Computed values

compound & space group & case & functional & remark & E$_{f}$ [eV/atom] & measured \\
\hline
CoPt$_{4}$Ni & P4/mmm & - & DFT (PBEsol) & - & -0.08 & - \\
Ta$_{2}$Nb$_{2}$Cr$_{3}$ & P3m1 & - & MS-B86bl & doubtful: it includes the strain energy of another functional's geometry & 0.08 & - \\
BaBi$_{2}$B$_{2}$O$_{7}$ & R32 & - & AM05 & doubtful: it includes the strain energy of another functional's geometry & -1.99 & - \\
CuAg$_{2}$InP$_{2}$O$_{8}$ & C2/m & - & hybrid DFT (HSE06) & - & -1.65 & - \\
MgHfPt2As2 & I-42d & - & PET-OMAD-S (machine-learned potential) & - & -0.77 & - \\
LiCN$_{4}$H$_{2}$O & P-1 & 2D form, 1 layer & r²SCAN+D3(BJ) & - & -0.42 & - \\
TiNb2CN2 & I4/mmm & - & r²SCAN+SOC & doubtful: it includes the strain energy of another functional's geometry & -1.21 & - \\
zinc-blende HgSe & - & - & r²SCAN+rVV10 & - & -0.23 & formation enthalpy = -57 kJ/mol (α, 298.15 K, evaluated from vapour pressure, emf and solubility data) \\
Sc$_{5}$PtAu$_{4}$ & P4/mmm & - & r²SCAN+SOC & doubtful: it includes the strain energy of another functional's geometry & -0.98 & - \\
GaAl$_{2}$N$_{2}$P & Cm & - & DFT (PBEsol) & - & -0.68 & - \\
Y$_{7}$LuC$_{3}$N & R3m & - & PET-MAD-S 1.6 (machine-learned potential) & - & -0.68 & - \\
NaLi2CrO4 & I-42m & - & hybrid DFT (HSE06) & doubtful: it includes the strain energy of another functional's geometry & -1.94 & - \\
Mg$_{2}$ZnO$_{3}$ & Cmc2$_{1}$ & - & revTPSS & doubtful: it includes the strain energy of another functional's geometry & -2.24 & - \\
Mg$_{6}$Ga$_{5}$Al & Immm & - & r²SCAN+D3(BJ)+SOC & doubtful: it includes the strain energy of another functional's geometry & -0.12 & - \\
Nb$_{2}$Sn$_{3}$S$_{7}$Se$_{3}$ & Cm & 2D form, 1 layer & DFT (r2SCAN) & doubtful: it includes the strain energy of another functional's geometry & -0.68 & - \\
Nb$_{6}$MoRu & I4/mmm & - & DFT-LDA & doubtful: it includes the strain energy of another functional's geometry & -0.14 & - \\